amorphous HfO2 film surface with an areal OH density of 6.7/nm², tris(cyclopentadienyl)lanthanum adsorbed on a full inhibitor layer of aniline (bound by aniline + OH* → C6H6N* + H2O; 4.2 per nm²), less one molecule per cell,, 1.19 nm² supercell by transition-state theory on r2SCAN+rVV10 (remark: not checked against measurements; one patch of a glass that a learned potential made; with estimated vibrations) => Arrhenius desorption activation energy of the intact molecule at 250 °C 1.11 eV, log10(A_des / s⁻¹) for molecular desorption at 250 °C 19.7, base-10 logarithm of the rate constant for desorption of the intact molecule in s⁻¹ at 150 °C 6.5, base-10 logarithm of the rate constant for desorption of the intact molecule in s⁻¹ at 250 °C 9.0, base-10 logarithm of the rate constant for desorption of the intact molecule in s⁻¹ at 350 °C 10.7
cobaltocene-exposed amorphous SiO2 (4.1 OH·nm⁻²) carrying O-Co(C5H5)* from reaction with O-H*, with CpH released, H2 adsorbed, 1.45 nm² supercell by transition-state theory on r2SCAN+rVV10 (remark: not checked against measurements; one patch of a glass that a learned potential made; the precursor's own reaction is doubtful; the slab has a lower form) => Arrhenius desorption activation energy of the intact molecule at 250 °C 0.40 eV, log10(A_des / s⁻¹) for molecular desorption at 250 °C 15.7, base-10 logarithm of the rate constant for desorption of the intact molecule in s⁻¹ at 150 °C 11.0, base-10 logarithm of the rate constant for desorption of the intact molecule in s⁻¹ at 250 °C 11.9, base-10 logarithm of the rate constant for desorption of the intact molecule in s⁻¹ at 350 °C 12.5, base-10 logarithm of the rate constant for desorption of the intact molecule in s⁻¹ at 450 °C 13.0
W (110), bare, H2O adsorbed on a full inhibitor layer of benzenethiol (bound by PhSH → C6H5S* + ½ H2; 2.0 per nm²), 1.48 nm² supercell by transition-state theory on r2SCAN+rVV10 (remark: this method missed its lab check on layers' densities and losses) => Arrhenius desorption activation energy of the intact molecule at 250 °C 0.24 eV, log10(A_des / s⁻¹) for molecular desorption at 250 °C 14.5, base-10 logarithm of the rate constant for desorption of the intact molecule in s⁻¹ at 150 °C 11.6, base-10 logarithm of the rate constant for desorption of the intact molecule in s⁻¹ at 250 °C 12.1, base-10 logarithm of the rate constant for desorption of the intact molecule in s⁻¹ at 350 °C 12.5, base-10 logarithm of the rate constant for desorption of the intact molecule in s⁻¹ at 450 °C 12.7
Ru (0001), bare, TiI4 adsorbed on a full inhibitor layer of aniline (bound by aniline → C6H6N* + ½ H2; 1.9 per nm²), 1.57 nm² supercell by transition-state theory on r2SCAN+rVV10 (remark: not checked against measurements; with estimated vibrations) => Arrhenius desorption activation energy of the intact molecule at 400 °C 3.49 eV, log10(A_des / s⁻¹) for molecular desorption at 400 °C 18.2, base-10 logarithm of the rate constant for desorption of the intact molecule in s⁻¹ at 250 °C -15.4, base-10 logarithm of the rate constant for desorption of the intact molecule in s⁻¹ at 400 °C -7.9, base-10 logarithm of the rate constant for desorption of the intact molecule in s⁻¹ at 550 °C -3.2